DFT results

A neutral Nb vacancy (VNb) (site 3 of 3) in Nb$_{5}$TiC$_{6}$ [C2/m, no. 12] (36-atom cell, from the pure elements) was studied in DFT (PBEsol) (remark: doubtful), where its defect formation energy equals 5.5 eV.

Within DFT (PBEsol), a neutral Te vacancy (VTe) (site 2 of 3) in a sheet of Sb$_{4}$SeTe$_{5}$ (20-atom cell, from the pure elements) is found to have a defect formation energy of 1.2 eV.

A neutral Ti vacancy (VTi) (site 4 of 4) in Ti$_{4}$Pt$_{4}$GeSi$_{3}$ [R3m, no. 160] (36-atom cell, from the pure elements) was studied in vdW-DF2 (remark: doubtful: it includes the strain energy of another functional's geometry), where its defect formation energy equals 2.9 eV.

A neutral Se vacancy in Pb4S3Se [P-1] (32-atom cell, from the pure elements) was studied in vdW-DF3-opt2 (remark: doubtful: it includes the strain energy of another functional's geometry), where its defect formation energy equals 2.2 eV.

Within MACE-MPA-0 (machine-learned potential), a neutral In vacancy in Heusler ZrAu2In [Fm-3m] (32-atom cell, from the pure elements) is found to have a defect formation energy of 0.9 eV.

Within DFT (r2SCAN), a neutral Sr antisite on the Au site (SrAu) in SrPd$_{3}$Au$_{2}$ [P6/mmm, no. 191] (36-atom cell, from the pure elements) is found to have a defect formation energy of 0.1 eV.

Within PET-OMat-S (machine-learned potential), a neutral Ne interstitial ($\mathrm{Ne_{i}}$) in Hf$_{3}$N [P6$_{3}$22, no. 182] (24-atom cell, Hf-rich) is found to have a defect formation energy of 1.7 eV.

Within hybrid DFT (HSE06), a neutral Zr antisite on the Mg site (ZrMg) in MgZr$_{3}$O [Pm-3m, no. 221] (35-atom cell, from the pure elements) (remark: doubtful: it includes the strain energy of another functional's geometry) is found to have a defect formation energy of -0.9 eV.

A neutral B interstitial ($\mathrm{B_{i}}$) in HfCuAl$_{5}$ [P4/mmm, no. 123] (28-atom cell, from the pure elements) was studied in DFT (PBEsol), where its defect formation energy equals 1.1 eV.

Within DFT (r2SCAN), a neutral Rh interstitial ($\mathrm{Rh_{i}}$) in Rb$_{2}$KRhCl$_{6}$ [P-3m1, no. 164] (30-atom cell, from the pure elements) is found to have a defect formation energy of 2.8 eV.

A neutral Cu interstitial ($\mathrm{Cu_{i}}$) in K$_{2}$CuP [Cmcm, no. 63] (32-atom cell, from the pure elements) was studied in optB88-vdW (remark: doubtful: it includes the strain energy of another functional's geometry), where its defect formation energy equals 2.5 eV.

Within r2SCAN-L, a neutral Y-on-La antisite (site 1 of 3) in La5Y3S8 [R-3m] (32-atom cell, from the pure elements) (remark: doubtful: it includes the strain energy of another functional's geometry) is found to have a defect formation energy of 0.3 eV.

Within DFT (PBEsol), a neutral Ca antisite on the Sn site (CaSn) (5-fold site) in Ca$_{2}$Pt$_{4}$AuSn$_{3}$ [P-4m2, no. 115] (30-atom cell, from the pure elements) is found to have a defect formation energy of 0.7 eV.

Within hybrid DFT (HSE06), a neutral Al vacancy (VAl) (site 4 of 7) in Al$_{7}$P$_{4}$As$_{3}$ [Cm, no. 8] (42-atom cell, from the pure elements) is found to have a defect formation energy of 5.7 eV.

A neutral Al vacancy (VAl) (site 1 of 2) in Ag$_{2}$Al [P-62m, no. 189] (27-atom cell, Al-rich) was studied in DFT (PBEsol) (remark: doubtful), where its defect formation energy equals 0.6 eV.

A neutral Cd interstitial ($\mathrm{Cd_{i}}$) in Li$_{2}$Cd$_{2}$PSb [R3m, no. 160] (24-atom cell, from the pure elements) was studied in DFT (PBEsol), where its defect formation energy equals 1.8 eV.

A neutral Al vacancy (VAl) in Ti$_{3}$Ir$_{2}$NiInAl$_{2}$ [Amm2, no. 38] (27-atom cell, from the pure elements) was studied in DFT (r2SCAN), where its defect formation energy equals 3.2 eV.

Within DFT (LDA), a neutral As vacancy (VAs) (next to 3 Al and 3 In) in In$_{3}$AlAs$_{4}$ [R-3m, no. 166] (32-atom cell, from the pure elements) (remark: doubtful: it includes the strain energy of another functional's geometry) is found to have a defect formation energy of 0.7 eV.

A neutral Mn antisite on the Rh site (MnRh) in MnRhAs [P6$_{3}$mc, no. 186] (36-atom cell, from the pure elements) was studied in MACE-MPA-0 (machine-learned potential), where its defect formation energy equals 0.5 eV.

Within hybrid DFT (HSE06), a neutral Mo antisite on the Ta site (MoTa) in Zr$_{2}$Ta$_{2}$MoC$_{5}$ [C2/m, no. 12] (30-atom cell, from the pure elements) (remark: doubtful: it includes the strain energy of another functional's geometry) is found to have a defect formation energy of 1.7 eV.

A neutral Pd antisite on the Ta site (PdTa) in Ta$_{2}$PdC [R-3m, no. 166] (28-atom cell, from the pure elements) was studied in DFT (PBEsol), where its defect formation energy equals 1.9 eV.

A neutral O interstitial ($\mathrm{O_{i}}$) in SnSi$_{5}$C$_{6}$ [Pmm2, no. 25] (48-atom cell, from the pure elements) was studied in DFT (PBEsol), where its defect formation energy equals -0.1 eV.

A neutral Mo antisite on the Ga site (MoGa) in MoCoGa [I4mm, no. 107] (27-atom cell, from the pure elements) was studied in optPBE-vdW (remark: doubtful: it includes the strain energy of another functional's geometry), where its defect formation energy equals 1.2 eV.

A neutral B vacancy (VB) in LuIr$_{3}$B$_{2}$ [P6/mmm, no. 191] (36-atom cell, from the pure elements) was studied in r2SCAN+SOC (remark: doubtful: it includes the strain energy of another functional's geometry), where its defect formation energy equals 0.4 eV.